formula & space group & case & functional & remark & energy change ΔE on forming the pair from isolated defects [eV] \\
\hline
La8SiSb5Bi2 & Fmmm & middle pair & HSE & doubtful: it includes the strain energy of another functional's geometry & 0.050 \\
Cu10Sn5Te13I2 & P1 & close pair & GGA-PBEsol & doubtful: the reference from which the result counts may be unsound & 0.202 \\
Hf₂ZrTiAsS₇ & No. 1 & close pair & rev-vdW-DF2 & doubtful: it includes the strain energy of another functional's geometry & -1.115 \\
Ca₅LaAg₄Ga₂ & No. 65 & close pair & DFT-LDA & doubtful: it includes the strain energy of another functional's geometry & 0.089 \\
Mg₅Pt₂₀Zn₁₃Sn₂ & No. 12 & middle pair & HSE & doubtful: it includes the strain energy of another functional's geometry & -0.010 \\
Pd7SiAl8 & I4/mmm & close pair & r²SCAN & doubtful & 0.449 \\
Y₆Sc₆ON₁₁ & No. 1 & far pair & r²SCAN & doubtful: the reference from which the result counts may be unsound & 0.094 \\
Ta₇Nb₇V₇C₁₂P₂ & No. 1 & close pair & PET-OMat-S (machine-learned potential) & - & -0.787 \\
Li₄Mn₂Br₇Cl & No. 1 & close pair & HSEsol & doubtful: it includes the strain energy of another functional's geometry & -0.003 \\
Nb₂Si₂₅C₂₇ & No. 44 & close pair & r²SCAN & - & -0.719 \\
Hf₂Pd₂Te₇Cl & No. 12 & close pair & HSE & doubtful: it includes the strain energy of another functional's geometry & -0.151 \\
Ca₂Hf₂Ge₂O₉Cl & No. 1 & middle pair & PET-MAD-S 1.6 (machine-learned potential) & - & 0.035 \\
Hf₃Ti₃TeS₅Se₆ & No. 157 & middle pair & rVV10 & doubtful: the reference from which the result counts may be unsound & -0.431 \\
Hf₂W₁₀Mo₉C₂₁ & No. 189 & far pair & GGA-PBEsol & doubtful & -0.034 \\
ZrV₇C₄S₄ & No. 164 & middle pair & MACE-MPA-0 (machine-learned potential) & - & 0.291 \\
LaTi₇Ni₄ & No. 119 & middle pair & HISS & doubtful: it includes the strain energy of another functional's geometry & -0.756 \\
AlSn5Ge8Te14 & Cm & far pair & GGA-PBEsol & doubtful & -0.093 \\
Ge₈Ru₂AsP₇ & No. 1 & far pair & SevenNet-0 (machine-learned potential) & - & 0.055 \\
Cu₄Zn₂Si₂TeSe₇ & No. 9 & middle pair & r²SCAN+rVV10+SOC & doubtful: it includes the strain energy of another functional's geometry & -0.051 \\
Co₅IrPd₆ & No. 8 & close pair & PET-OMat-S (machine-learned potential) & - & -0.027 \\
Ir₄Rh₂Co₂Al₇Ga & No. 166 & far pair & GGA-PBEsol & doubtful: the cell, or its vacuum, may be too small for this result & 0.007 \\
La₃Rh₁₈Ga₂Si₁₀ & No. 5 & close pair & PET-MAD-S 1.6 (machine-learned potential) & - & 0.000 \\
Cd₆SnSi₅P₉As₃ & No. 1 & close pair & r²SCAN+SOC & doubtful: it includes the strain energy of another functional's geometry & 0.035 \\
Cu₄Zn₂Sn₂TeS₅Se₂ & No. 1 & close pair & WC & doubtful: it includes the strain energy of another functional's geometry & 0.070 \\
Sc₁₁Ti₂Cu₁₃O₂₆ & No. 1 & far pair & r²SCAN & doubtful: the cells may differ in a second way, such as a distortion that only some of them made, so their differences needn't come from the stated change & -0.591 \\
Cs₆Li₉S₂Br₁₃ & No. 1 & far pair & DFT-LDA & doubtful: it includes the strain energy of another functional's geometry & -0.244 \\
Pd4Al7Co & Amm2 & middle pair & MACE-MPA-0 (machine-learned potential) & - & 0.019 \\
ZrAl₈B₁₈ & No. 12 & close pair & HSE & doubtful: it includes the strain energy of another functional's geometry & -0.184 \\
Zr₄IrPt₇Ag₄ & No. 71 & middle pair & r²SCAN & doubtful & 0.005 \\
ScCu₅Ga₆Si & No. 1 & middle pair & GGA-PBEsol & doubtful: the reference from which the result counts may be unsound & -0.061 \\
Ge₆Si₉Sb & No. 12 & far pair & r²SCAN+SOC & doubtful: it includes the strain energy of another functional's geometry & 0.060 \\
Cd₅CuZnSTe₆ & No. 1 & far pair & GGA-PBEsol & - & -0.139 \\